First-principles data

compound, case, theory, remark, result
"fluorinated cubic bixbyite In2O3(111), with 3.4 bridging F per nm², after replacing 3.4 O per nm² by 2 F each", "reaction O(surface) + 2 HF(g) → 2 F(surface) + H2O(g), 1.78 nm² slab cell", r2SCAN+rVV10, "not checked against measurements; a rebuilt layer, which a real surface needn't reach", mean reaction energy (from zero up to this coverage) -1.51 eV; mean reaction energy (from 2.3 per nm² up to this coverage) -1.40 eV
"H-covered Al(111) at a coverage of 4.8 H atoms/nm², starting from the clean surface", "reaction H(g) → H(surface), 0.83 nm² slab cell", RPBE//r2SCAN+rVV10, "r2SCAN+rVV10 missed its lab check; a rebuilt layer, which a real surface needn't reach", mean reaction energy (from zero up to this coverage) -2.02 eV
"Cl adsorbed on clean AlN(10-10), coverage 2.2 nm⁻²", "reaction 1/2 Cl2(g) → Cl(surface), 0.93 nm² slab cell", HSE06//r2SCAN+rVV10, not checked against measurements, mean reaction energy (from zero up to this coverage) -1.63 eV
"TiN(111), with a full layer of O in the places of the next N, after adsorbing 12.9 F per nm²", "reaction F(g) → F(surface), 0.93 nm² cell", r2SCAN+rVV10, "not checked against measurements; a rebuilt layer, which a real surface needn't reach", mean reaction energy (from zero up to this coverage) -4.55 eV
"hydroxylated α-Al2O3(0001), with 15.3 bridging OH per nm², after adsorbing 2.9 HF per nm²", "reaction HF(g) → HF(surface, split or whole), 1.37 nm² cell", rev-vdW-DF2//r2SCAN+rVV10, "not checked against measurements; a rebuilt layer, which a real surface needn't reach", mean reaction energy (from zero up to this coverage) -1.28 eV; mean reaction energy (from 1.5 per nm² up to this coverage) -1.26 eV
"initially bare NiAl(110), after adsorbing 8.7 N per nm²", "reaction 1/2 N2(g) → N(surface), 0.92 nm² cell", rev-vdW-DF2//r2SCAN+rVV10, "r2SCAN+rVV10 missed its lab check; a rebuilt layer, which a real surface needn't reach; r2SCAN+rVV10's magnetism here may be an artefact; this coverage is unstable against its neighbours, or a lower structure was missed", mean reaction energy (from zero up to this coverage) -0.37 eV; mean reaction energy (from 4.3 per nm² up to this coverage) -0.48 eV
"initially bare Si0.5Ge0.5(100), with buckled dimers (p(2×2)), after adsorbing 9.8 Br per nm²", "reaction HBr(g) → Br(surface) + 1/2 H2(g), 1.23 nm² cell", rev-vdW-DF2//r2SCAN+rVV10, "r2SCAN+rVV10 missed its lab check on metals; a rebuilt layer, which a real surface needn't reach; one random arrangement of the alloy", mean reaction energy (from zero up to this coverage) -1.12 eV
pristine monoclinic ZrO2(-111) slab after adding 6.8 HBr per nm² as adsorbate, "reaction HBr(g) → HBr(surface, split or whole), 1.33 nm² slab cell", (RPA+rSE)@PBEsol//r2SCAN+rVV10, "not checked against measurements; a rebuilt layer, which a real surface needn't reach; rSE may overbind here", mean reaction energy (from zero up to this coverage) -1.34 eV
"S-covered Ni(111) at a coverage of 6.4 S atoms/nm², starting from the clean surface", "reaction H2S(g) → S(surface) + H2(g), 0.62 nm² slab cell", r2SCAN+rVV10, this method missed its lab check; its electronic state is in doubt, mean reaction energy (from zero up to this coverage) -1.95 eV
"initially bare monoclinic HfO2(-111), after replacing 5.3 O per nm² by 2 Cl each", "reaction O(surface) + 2 HCl(g) → 2 Cl(surface) + H2O(g), 1.31 nm² cell", RPBE//r2SCAN+rVV10, "not checked against measurements; a rebuilt layer, which a real surface needn't reach", mean reaction energy (from zero up to this coverage) -0.41 eV; mean reaction energy (from 3.1 per nm² up to this coverage) 0.07 eV
"rearranged form of bare β-Ga2O3(010), after adsorbing 7.3 HF per nm²", "reaction HF(g) → HF(surface, split or whole), 1.37 nm² cell", r2SCAN+rVV10, "not checked against measurements; a rebuilt layer, which a real surface needn't reach", mean reaction energy (from zero up to this coverage) -1.91 eV; mean reaction energy (from 5.1 per nm² up to this coverage) -1.45 eV
"rearranged form of bare C54-TiSi2(001), after adsorbing 15.3 Cl per nm²", "reaction 1/2 Cl2(g) → Cl(surface), 1.57 nm² slab cell", r2SCAN+rVV10, "not checked against measurements; a rebuilt layer, which a real surface needn't reach", mean reaction energy (from zero up to this coverage) -2.10 eV; mean reaction energy (from 11.5 per nm² up to this coverage) -1.67 eV
"S-covered Mo(110) at a coverage of 7.2 S atoms/nm², starting from the clean surface", "reaction H2S(g) → S(surface) + H2(g), 0.84 nm² slab cell", rev-vdW-DF2//r2SCAN+rVV10, r2SCAN+rVV10 missed its lab check, mean reaction energy (from zero up to this coverage) -2.86 eV
"hydroxylated anatase TiO2(001), with 4.7 terminal OH per nm², after replacing 1.6 OH per nm² by Cl", "reaction OH(surface) + 1/2 Cl2(g) → Cl(surface) + 1/2 O2(g) + 1/2 H2(g), 1.28 nm² slab cell", rev-vdW-DF2//r2SCAN+rVV10, not checked against measurements, mean reaction energy (from zero up to this coverage) 1.52 eV
"Br-covered Cu(111) at a coverage of 13.7 Br atoms/nm², starting from the clean surface", "reaction Br(g) → Br(surface), 0.66 nm² slab cell", RPBE//r2SCAN+rVV10, "r2SCAN+rVV10 missed its lab check; a rebuilt layer, which a real surface needn't reach", mean reaction energy (from zero up to this coverage) -1.92 eV
"mixed H/Cl-terminated Si(100)-(2×1), made from the one-H-per-dimer-atom surface by replacing 6.8 H per nm² with Cl", "reaction H(surface) + HCl(g) → Cl(surface) + H2(g), 1.18 nm² slab cell", RPBE//r2SCAN+rVV10, r2SCAN+rVV10 missed its lab check on metals, mean reaction energy (from zero up to this coverage) -0.57 eV; mean reaction energy (from 5.1 per nm² up to this coverage) -0.50 eV
"(101) surface of α-cristobalite SiO2 with 4.9 single silanols per nm², after replacing 0.6 OH per nm² with F", "reaction OH(surface) + 1/2 F2(g) → F(surface) + 1/2 O2(g) + 1/2 H2(g), 1.63 nm² slab cell", RPBE//r2SCAN+rVV10, not checked against measurements, mean reaction energy (from zero up to this coverage) -0.78 eV
"Cl-covered Ag(111) at a coverage of 3.5 Cl atoms/nm², starting from the clean surface", "reaction Cl(g) → Cl(surface), 0.86 nm² slab cell", rev-vdW-DF2//r2SCAN+rVV10, r2SCAN+rVV10 missed its lab check, mean reaction energy (from zero up to this coverage) -3.09 eV
"H-covered Ir(100) at a coverage of 13.6 H atoms/nm², starting from the clean surface", "reaction 1/2 H2(g) → H(surface), 1.18 nm² slab cell", r2SCAN+rVV10, this method missed its lab check, mean reaction energy (from zero up to this coverage) -0.82 eV; mean reaction energy (from 10.2 per nm² up to this coverage) -0.84 eV
"initially bare RuAl(110), after adsorbing 4.0 Br per nm²", "reaction HBr(g) → Br(surface) + 1/2 H2(g), 1.00 nm² cell", RPBE//r2SCAN+rVV10, r2SCAN+rVV10 missed its lab check; r2SCAN+rVV10's magnetism here may be an artefact, mean reaction energy (from zero up to this coverage) -1.19 eV
"S-covered Ru(0001) at a coverage of 1.3 S atoms/nm², starting from the clean surface", "reaction 1/2 S2(g) → S(surface), 0.76 nm² slab cell", rev-vdW-DF2//r2SCAN+rVV10, r2SCAN+rVV10 missed its lab check, mean reaction energy (from zero up to this coverage) -3.48 eV
"hydroxylated wurtzite ZnO(0001) with 5.6 bridging OH per nm², after adsorbing 3.7 HCl per nm²", "reaction HCl(g) → HCl(surface, split or whole), 1.08 nm² slab cell", rev-vdW-DF2//r2SCAN+rVV10, "not checked against measurements; a rebuilt layer, which a real surface needn't reach; the polar slab has an unscreened field", mean reaction energy (from zero up to this coverage) -2.03 eV; mean reaction energy (from 1.9 per nm² up to this coverage) -1.86 eV
"O-covered Rh(100) at a coverage of 20.9 O atoms/nm², starting from the clean surface", "reaction O(g) → O(surface), 1.15 nm² slab cell", r2SCAN+rVV10, "this method missed its lab check; a rebuilt layer, which a real surface needn't reach; its electronic state is in doubt; r2SCAN+rVV10's magnetism here may be an artefact; this coverage is unstable against its neighbours, or a lower structure was missed", mean reaction energy (from zero up to this coverage) -4.42 eV
"β-Si3N4(0001) with 6.0 OH and 6.0 NH per nm², after replacing 6.0 OH per nm² by Cl", "reaction OH(surface) + 1/2 Cl2(g) → Cl(surface) + 1/2 O2(g) + 1/2 H2(g), 1.50 nm² cell", HSE06//r2SCAN+rVV10, not checked against measurements; the starting surface has a lower form, mean reaction energy (from zero up to this coverage) 1.91 eV
Ge(111):H (one H per top Ge atom) after 0.8 nm⁻² of the H is displaced by I, "reaction H(surface) + HI(g) → I(surface) + H2(g), 1.25 nm² slab cell", rev-vdW-DF2//r2SCAN+rVV10, r2SCAN+rVV10 missed its lab check on metals, mean reaction energy (from zero up to this coverage) -1.09 eV
"initially bare Pd(110), after adsorbing 18.7 Cl per nm²", "reaction HCl(g) → Cl(surface) + 1/2 H2(g), 0.86 nm² cell", RPBE//r2SCAN+rVV10, "r2SCAN+rVV10 missed its lab check; a rebuilt layer, which a real surface needn't reach; its electronic state is in doubt; r2SCAN+rVV10's magnetism here may be an artefact", mean reaction energy (from zero up to this coverage) 0.14 eV
"initially bare InP(110), after adsorbing 1.4 Cl per nm²", "reaction Cl(g) → Cl(surface), 1.47 nm² cell", r2SCAN+rVV10, this method missed its lab check on metals, mean reaction energy (from zero up to this coverage) -3.01 eV
MoS2 monolayer after replacement of 11.5 S/nm² with 2 O per S, "reaction S(surface) + 2 H2O(g) → 2 O(surface) + H2S(g) + H2(g), 1.40 nm² slab cell", RPBE//r2SCAN+rVV10, "not checked against measurements; a rebuilt layer, which a real surface needn't reach", mean reaction energy (from zero up to this coverage) 2.11 eV; mean reaction energy (from 8.6 per nm² up to this coverage) 0.48 eV